Calculated properties

compound, space group, case, method, remark, result
MnGeTeO6, P312, temp. 300 K, r2SCAN+U, -, lattice contribution to the thermal conductivity 11 W/m-K; monoisotopic lattice thermal conductivity 11 W/m-K; lattice thermal conductivity at a grain size of 100 nm 6.9 W/m-K; thermal diffusivity due to phonons 4.0 mm²/s; heat capacity at constant volume (C_v) 2.62 MJ/(m³ K); heat-capacity-weighted phonon–phonon linewidth in per cent of frequency 1.2
Ag2HgSiTe3Se, Cm, -, r2SCAN+rVV10 and r2SCAN, -, strongest infrared line wavenumber 411 1/cm; integrated intensity of the strongest infrared absorption band 374 km/mol; sum of infrared (IR) band intensities 1319 km/mol; highest polar LO phonon frequency 421 1/cm
BaIn2O4, P21/c, positive charge carriers (holes), r2SCAN + spin-orbit coupling, -, maximum PF/τ at room temperature 11 ×10¹⁰ W/(m K² s); maximum PF/τ at 600 K 12 ×10¹⁰ W/(m K² s); maximum PF/τ at 900 K 12 ×10¹⁰ W/(m K² s)
La2MnN3, Immm, temp. 300 K, r²SCAN, -, cutoff frequency for 50% of the phonon heat transport in 100 nm grains 114 1/cm; cutoff frequency for 90% of the phonon heat transport in 100 nm grains 319 1/cm
Ag(XeF2)2(PF6), I4/mcm, -, r2SCAN + spin-orbit coupling, -, intrinsic electrical conductivity divided by the relaxation time at 900 K 0.00044 ×10¹⁸ per Ω m s
TmPS, Pnma, temp. 600 K, r²SCAN, -, phonon frequency below which 50% of the heat is carried 71 1/cm; phonon frequency below which 90% of the heat is carried 167 1/cm
BaBe2Si2O7, Pmn21, -, r²SCAN, signs depend on the cell's orientation, piezoelectric charge constant (d15) 0.6 pC/N; piezoelectric charge constant (d24) -0.2 pC/N; piezoelectric charge constant (d31) 1.0 pC/N; piezoelectric charge constant (d32) 0.3 pC/N; piezoelectric charge constant (d33) 3.6 pC/N
TiNb5C4, C2/m, -, r²SCAN, -, dimensionless electron–phonon coupling (EPC) strength λ 0.35; partial λ of the lowest three phonon branches relative to λ_tot 32 %; superconducting transition temperature 0.15 K; superconducting Tc from anisotropic theory 0.18 K; critical temperature T_c estimated with McMillan's equation 0.18 K; critical temperature T_c estimated with the Allen–Dynes equation 0.18 K